Computed values

ωB97M-V//r²SCAN+rVV10 predicts that SF4 on clean Si(100)-p(2×2) with buckled dimers (coverage 0.85 per nm², intact) (remark: the same calculation in r2SCAN+rVV10 missed its lab check; at best metastable, as a reacted form is lower in r2SCAN+rVV10) has an adsorption energy (negative if bound) of -0.44 eV. RPBE-D3//r²SCAN+rVV10 gives SiCl4/wz-ZnO(10-10) (clean) (coverage 0.75 per nm², intact) (remark: not checked against measurements; at best metastable, as a reacted form is lower in r2SCAN+rVV10) an adsorption energy (negative if bound) of -0.52 eV.